* TcKO3 (space group P2_1/m, No. 11): DFT-PBEsol (remark: doubtful) hole effective mass (harmonic mean over directions) 6.567 m₀
* Li4Ta7Nb5O32 (space group P1): DFT-PBEsol (remark: doubtful) hole effective mass (harmonic mean over directions) 2.198 m₀